Task: estimate the r2SCAN+rVV10 result for a loss peak (mostly the O-H stretch of hydrogen-bonded OH bonded to Si) in the infrared difference spectrum (after less before, reacting groups only, field normal to the surface, 20 cm-1 line width) of the step O-H* + (O)2Hf(C5H5)(NMe2)* → (O)3Hf(C5H5)* + HNMe2 (earlier: HfCp(NMe2)3 binds at O-H and loses NMe2 as HNMe2, then the grafted group loses NMe2 as HNMe2 to another O-H) on amorphous SiO2 with a surface OH density of 4.1 nm⁻² (cell covering 1.5 square nanometres) (remark: not checked against measurements; one small patch, and a learned potential made the glass; the product may have lower forms).
Answer: decrease in IR intensity per cell (single-line equivalent, matched by peak height) 22 km/mol

Q: What does r2SCAN+rVV10 give for a loss peak (mostly the Si-H stretch of SiH2 bonded to N and O) in the infrared difference spectrum (after less before, reacting groups only, field normal to the surface, 20 cm-1 line width) of the step O-H* + O-SiH2(NEt2)* → (O)2SiH2* + HNEt2 (earlier: SiH2(NEt2)2 binds at O-H and loses NEt2 as HNEt2) on amorphous InGaZnO4 with a surface OH density of 6.9 nm⁻² (cell covering 1.2 square nanometres) (remark: not checked against measurements; one small patch, and a learned potential made the glass; the product may have lower forms)?
A: The decrease in IR intensity per cell (single-line equivalent, matched by peak height) is 44 km/mol.

Q: What does r2SCAN+rVV10 give for a loss peak (mostly the umbrella of CH3 bonded to C; the lower in wavenumber of 2 such) in the infrared difference spectrum (after less before, reacting groups only, field normal to the surface, 20 cm-1 line width) of the step Et* + H* → C2H6 (earlier: C2H6 dissociates at a bond to H) on uncovered (110) face of molybdenum (cell covering 1.1 square nanometres) (remark: not checked against measurements; the product may have lower forms)?
A: The decrease in IR intensity per cell (single-line equivalent, matched by peak height) is 3.4 km/mol.

Q: What does r2SCAN+rVV10 give for a loss peak (mostly the bend of NH bonded to two Si) in the infrared difference spectrum (after less before, reacting groups only, field normal to the surface, 20 cm-1 line width) of the step N-H* + HfI4 → N-HfI3* + HI on (0001) surface of β-Si3N4 bearing 6.0 NH2 and 6.0 NH per square nanometer (cell covering 1.5 square nanometres) (remark: not checked against measurements; the product may have lower forms)?
A: The decrease in IR intensity per cell (single-line equivalent, matched by peak height) is 41 km/mol.

Q: What does r2SCAN+rVV10 give for a loss peak (mostly the Ge-H stretch of GeH bonded to three Si) in the infrared difference spectrum (after less before, reacting groups only, field normal to the surface, 20 cm-1 line width) of the step Br* + H* → HBr(g) (at neighbouring atoms of two dimers in one row (Ge-Br and Ge-H)) on otherwise H-covered Si(001)-2×1 (2.4 nm² cell) (remark: not checked against measurements; the product may have lower forms)?
A: The decrease in IR intensity per cell (single-line equivalent, matched by peak height) is 18 km/mol.

Q: What does r2SCAN+rVV10 give for a loss peak (mostly the rock of CH3 bonded to N) in the infrared difference spectrum (after less before, reacting groups only, field normal to the surface, 20 cm-1 line width) of the step NMe2* + H* → HNMe2 (earlier: HNMe2 dissociates at a bond to H) on bare Ru(0001) (1.0 nm² cell) (remark: not checked against measurements; the product may have lower forms)?
A: The decrease in IR intensity per cell (single-line equivalent, matched by peak height) is 3.4 km/mol.